Calculated properties

| Formula | Case | Functional | Remark | Stable charge across the gap of β-Ga2O3 [e] |
|---|---|---|---|---|
| Hf on Ga's site with added H near the interface of amorphous Al2O3 on β-Ga2O3(-201) | 2.3 Å into the β-Ga2O3 from interface 1 | hybrid DFT (HSE06) | one site in one model; shallow levels aren't counted; its depth differs with its charge | 2 |